Computed values

Compound & Symmetry & Method & Remark & Electron band mass [m_0] \\
\hline
CsTlCuAgBr₃Cl & P1, #1 & r²SCAN+SOC & - & 0.66 \\
YHBrI & P6₃mc, #186 & r²SCAN+D3(BJ) & - & 0.92 \\
Ga₅PAs₂Sb₂ & R3m, #160 & DFT-HSE06 & doubtful: the gap is so narrow that the bands may be inverted & 0.05 \\
In₃Se₂SF₃ & R32, #155 & DFT-r2SCAN & - & 0.18 \\
CsRbCaI4 & I4mm & rSCAN & - & 0.62 \\
NaLiAu₂F₈ & C2/m, #12 & DFT-r2SCAN & doubtful & 1.37 \\
HgAlTeI & P3m1 & WC & doubtful & 0.19 \\
Ba₂Ag₂S₂Se & C2/m, #12 & DFT (LDA) & - & 0.41 \\